First-principles data

Compound  Symmetry  Case  Functional  Theoretical band gap [eV]
RhCo₂Pt  -  film with its surfaces parallel to the (100) planes, thickness ≈ 7 Å, Al substituted for the outermost Co  HISS  0.00
baryte (BaSO₄)  -  (001) facet, t_film = 3.6 Å  HSE06  5.91
ZrNi₂Ga  -  film with its surfaces parallel to the (110) planes, thickness ≈ 8 Å, Al substituted for the outermost Ga  HSE06  0.00
La3Rh2CuIn3  P-62m  (10-10) surface, 13.0 Å film  HSEsol  0.00